{"formula": "CaAg3O4", "sg": "Pm-3n", "xc": "r2SCAN", "nearest-neighbour Ag–O distance [Å]": 2.11, "nearest-neighbour Ca–O distance [Å]": 2.59}
{"formula": "PbLaCoSbO6", "sg": "Pc", "xc": "r2SCAN+U", "nearest-neighbour Sb–O distance [Å]": 1.98, "nearest-neighbour Co–O distance [Å]": 2.10, "nearest-neighbour La–O distance [Å]": 2.43, "nearest-neighbour Pb–O distance [Å]": 2.50}
{"formula": "TlAuPuSe3", "sg": "Cmcm", "xc": "r2SCAN+rVV10", "nearest-neighbour Au–Se distance [Å]": 2.53, "nearest-neighbour Pu–Se distance [Å]": 2.84, "nearest-neighbour Tl–Se distance [Å]": 3.32}
{"formula": "La6ZnSn2", "sg": "P-62m", "xc": "r2SCAN", "nearest-neighbour La–Zn distance [Å]": 3.02, "nearest-neighbour La–Sn distance [Å]": 3.37}
{"formula": "YRhPtZn", "sg": "F-43m", "xc": "r2SCAN", "nearest-neighbour Rh–Zn distance [Å]": 2.81, "nearest-neighbour Y–Pt distance [Å]": 2.81, "nearest-neighbour Y–Rh distance [Å]": 2.81}
{"formula": "Sc8Co2In", "sg": "C2/m", "xc": "r2SCAN", "nearest-neighbour Sc–Co distance [Å]": 2.51, "nearest-neighbour Sc–In distance [Å]": 3.10}
{"formula": "C7H6BrNO", "sg": "P212121", "xc": "r2SCAN+rVV10", "nearest-neighbour H–O distance [Å]": 1.01, "nearest-neighbour C–H distance [Å]": 1.08, "nearest-neighbour C–N distance [Å]": 1.28, "closest C–C contact distance [Å]": 1.38, "nearest-neighbour C–Br distance [Å]": 1.90}
{"formula": "La8Sb3Te4Se", "sg": "R-3m", "xc": "r2SCAN+rVV10", "nearest-neighbour La–Se distance [Å]": 3.13, "nearest-neighbour La–Sb distance [Å]": 3.19, "nearest-neighbour La–Te distance [Å]": 3.26}